Task: estimate the DFT (PBEsol) result for a Cd-for-Cu substitution (Cd_Cu) in Ba2CuO2Cl (space group R-3m) (1 out of 4).
Answer: net spin magnetisation per cell 1 Bohr magnetons and highest spin magnetic moment among all atomic sites 0.151 Bohr magnetons

Task: estimate the vdW-DF-cx result for a F-for-O substitution (F_O) (next to 1 Nb and 2 V) in VNbO4 (space group Imm2) (6.25% F doping).
Answer: net spin magnetisation per cell 8.629 Bohr magnetons and highest spin magnetic moment among all atomic sites 1.664 Bohr magnetons

Task: estimate the PBE+D3 result for Bi substituting for Se in a sheet of Al2TeSe (1 in 12).
Answer: net spin magnetisation per cell 1 Bohr magnetons and highest spin magnetic moment among all atomic sites 0.523 Bohr magnetons

Task: estimate the DFT (PBEsol) result for the neutral Zn vacancy (V_Zn) (4-fold site) in NaScZn4N4 (space group P2/m) (30-atom host supercell) (remark: doubtful: the moment doesn't fit the electron count, so bands are partly filled on this k-mesh).
Answer: net spin magnetisation per cell 0.682 Bohr magnetons and highest spin magnetic moment among all atomic sites 0.229 Bohr magnetons

Task: estimate the DFT (PBEsol) result for a Sn-for-P substitution (Sn_P) (site 4 of 6) in In3GaAl2P6 (space group P3m1) (4.17% Sn doping) (remark: doubtful: the moment doesn't fit the electron count, so bands are partly filled on this k-mesh).
Answer: net spin magnetisation per cell 0.556 Bohr magnetons and highest spin magnetic moment among all atomic sites 0.128 Bohr magnetons

Task: estimate the PBE+D3(BJ) result for an In-for-Sn substitution (In_Sn) in ZrSnS2Se2 (space group P3m1) (1 out of 4) (remark: doubtful).
Answer: net spin magnetisation per cell 0.001 Bohr magnetons and highest spin magnetic moment among all atomic sites 0.001 Bohr magnetons

Task: estimate the DFT-LDA result for an In-for-Ge substitution (In_Ge) in ordered Ge0.5Si0.5C (space group P-4m2) (1 out of 8) (remark: doubtful).
Answer: net spin magnetisation per cell 0.373 Bohr magnetons and highest spin magnetic moment among all atomic sites 0.049 Bohr magnetons

Task: estimate the rev-vdW-DF2 result for As substituting for Se (site 4 of 5) in NbMo3Se5Te3 (space group P3m1) (20% As).
Answer: net spin magnetisation per cell 0.202 Bohr magnetons and highest spin magnetic moment among all atomic sites 0.109 Bohr magnetons

Task: estimate the DFT (PBE) result for the neutral Sn vacancy (V_Sn) in Na2CoSnO4 (space group C2/m) (32-atom host supercell).
Answer: net spin magnetisation per cell 16 Bohr magnetons and highest spin magnetic moment among all atomic sites 2.693 Bohr magnetons

Task: estimate the r2SCAN meta-GGA result for a neutral W vacancy in WMoO6 (space group P4mm) (32-atom cell).
Answer: net spin magnetisation per cell 4 Bohr magnetons and highest spin magnetic moment among all atomic sites 1.666 Bohr magnetons

Task: estimate the rVV10 result for a Te-for-Br substitution (Te_Br) in ordered NaBr0.75Cl0.25 (space group Pm-3m) (16.7% Te doping).
Answer: net spin magnetisation per cell 1 Bohr magnetons and highest spin magnetic moment among all atomic sites 0.391 Bohr magnetons

Task: estimate the RPBE result for a neutral Cd vacancy in HCdOCl (space group P63mc) (32-atom cell).
Answer: net spin magnetisation per cell 2 Bohr magnetons and highest spin magnetic moment among all atomic sites 0.330 Bohr magnetons

Q: What does DFT (PBE) give for the neutral Zn vacancy (V_Zn) in ordered Cd0.5Zn0.5Se (space group R3m) (28-atom host supercell) (remark: doubtful: the moment doesn't fit the electron count, so bands are partly filled on this k-mesh)?
A: The net spin magnetisation per cell is 0.545 Bohr magnetons and the highest spin magnetic moment among all atomic sites is 0.065 Bohr magnetons.

Q: What does DFT (PBE) give for neutral antisite W on the Se sublattice (W_Se) in ordered W0.5Mo0.5SSe (space group P-6m2) (24-atom host supercell)?
A: The net spin magnetisation per cell is 2 Bohr magnetons and the highest spin magnetic moment among all atomic sites is 0.997 Bohr magnetons.

Q: What does DFT (PBE) give for Cr substituting for Mn (site 1 of 2) in BiMn2SbO6 (space group R3) (1 in 6)?
A: The net spin magnetisation per cell is 23 Bohr magnetons and the highest spin magnetic moment among all atomic sites is 3.804 Bohr magnetons.

Task: estimate the DFT (PBE) result for a neutral interstitial Li atom (Li_i) in ordered W0.5Mo0.5SeTe (space group P-6m2) (24-atom host supercell) (remark: doubtful).
Answer: net spin magnetisation per cell 0.246 Bohr magnetons and highest spin magnetic moment among all atomic sites 0.070 Bohr magnetons

Q: What does DFT-LDA give for a Cl-for-S substitution (Cl_S) in orthorhombic FeS2 (1 out of 16) (remark: doubtful: the moment doesn't fit the electron count, so bands are partly filled on this k-mesh)?
A: The net spin magnetisation per cell is 0.782 Bohr magnetons and the highest spin magnetic moment among all atomic sites is 0.164 Bohr magnetons.

Q: What does PBE+D3(BJ) give for an As-for-Se substitution (As_Se) (site 1 of 2) in ε-InSe (6.25% As doping) (remark: doubtful: the moment doesn't fit the electron count, so bands are partly filled on this k-mesh)?
A: The net spin magnetisation per cell is 0.556 Bohr magnetons and the highest spin magnetic moment among all atomic sites is 0.050 Bohr magnetons.

Task: estimate the DFT (PBE) result for the neutral Si vacancy (V_Si) (site 2 of 7) in Ge5Si7 (space group Cm) (36-atom host supercell) (remark: doubtful).
Answer: net spin magnetisation per cell 0.332 Bohr magnetons and highest spin magnetic moment among all atomic sites 0.071 Bohr magnetons

Q: What does PBE+D3(BJ) give for a Sb-for-Se substitution (Sb_Se) (site 2 of 7) in ordered WSe1.75Te0.25 (space group P3m1) (1 out of 21) (remark: doubtful)?
A: The net spin magnetisation per cell is 0.499 Bohr magnetons and the highest spin magnetic moment among all atomic sites is 0.058 Bohr magnetons.

Q: What does DFT (PBEsol) give for a neutral interstitial C atom (C_i) in AuCrS2 (space group R-3m) (32-atom host supercell)?
A: The net spin magnetisation per cell is 2 Bohr magnetons and the highest spin magnetic moment among all atomic sites is 2.529 Bohr magnetons.

Task: estimate the WC result for N substituting for O (3-fold site) in MgV2O6 (space group C2/m) (16.7% N).
Answer: net spin magnetisation per cell 1 Bohr magnetons and highest spin magnetic moment among all atomic sites 0.286 Bohr magnetons

Task: estimate the PBE+D3(BJ) result for a Ta-for-Ti substitution (Ta_Ti) in TiSnS4 (space group P3m1) (1 out of 4) (remark: doubtful).
Answer: net spin magnetisation per cell 0.106 Bohr magnetons and highest spin magnetic moment among all atomic sites 0.020 Bohr magnetons

Q: What does DFT (PBEsol) give for Ge substituting for N (site 1 of 4) in YGa3N4 (space group P3m1) (25% Ge) (remark: doubtful: the k-mesh, or the interpolation on it, may be too coarse)?
A: The net spin magnetisation per cell is 0.086 Bohr magnetons and the highest spin magnetic moment among all atomic sites is 0.048 Bohr magnetons.

Task: estimate the rev-vdW-DF2 result for a neutral Se vacancy (next to 3 Ti) in TiSnS2Se2 (space group P3m1) (24-atom cell).
Answer: net spin magnetisation per cell 1.979 Bohr magnetons and highest spin magnetic moment among all atomic sites 0.521 Bohr magnetons

Q: What does DFT-LDA give for a Si-for-Al substitution (Si_Al) (site 2 of 2) in ordered Ga0.75Al0.25Te0.125Se0.875 (space group P3m1) (16.7% Si doping) (remark: doubtful)?
A: The net spin magnetisation per cell is 0.343 Bohr magnetons and the highest spin magnetic moment among all atomic sites is 0.078 Bohr magnetons.

Task: estimate the revTPSS result for a S-for-N substitution (S_N) (site 1 of 2) in β-Si3N4 (1 out of 16) (remark: doubtful).
Answer: net spin magnetisation per cell 0.367 Bohr magnetons and highest spin magnetic moment among all atomic sites 0.021 Bohr magnetons

Task: estimate the DFT (PBE) result for a neutral Ga vacancy (site 2 of 3) in In2Ga3Sb5 (space group Cm) (30-atom cell) (remark: doubtful: the moment doesn't fit the electron count, so bands are partly filled on this k-mesh).
Answer: net spin magnetisation per cell 1.186 Bohr magnetons and highest spin magnetic moment among all atomic sites 0.084 Bohr magnetons

Q: What does r2SCAN meta-GGA give for the neutral In vacancy (V_In) (site 1 of 2) in Mg3In2SiO8 (space group P1) (28-atom host supercell)?
A: The net spin magnetisation per cell is 3.001 Bohr magnetons and the highest spin magnetic moment among all atomic sites is 0.623 Bohr magnetons.

Task: estimate the r2SCAN meta-GGA result for an As-for-Te substitution (As_Te) in antifluorite Li2Te (25% As doping) (remark: doubtful: the moment doesn't fit the electron count, so bands are partly filled on this k-mesh).
Answer: net spin magnetisation per cell 0.531 Bohr magnetons and highest spin magnetic moment among all atomic sites 0.146 Bohr magnetons

Q: What does r2SCAN meta-GGA give for the neutral N vacancy (V_N) (next to 3 Ge) in ordered Ge2.5Si0.5N4 (space group I-4) (28-atom host supercell)?
A: The net spin magnetisation per cell is 1 Bohr magnetons and the highest spin magnetic moment among all atomic sites is 0.098 Bohr magnetons.

Q: What does DFT (PBEsol) give for a neutral interstitial H atom (H_i) in rutile TiO2 (space group P42/mnm) (24-atom host supercell) (remark: doubtful)?
A: The net spin magnetisation per cell is 0.349 Bohr magnetons and the highest spin magnetic moment among all atomic sites is 0.055 Bohr magnetons.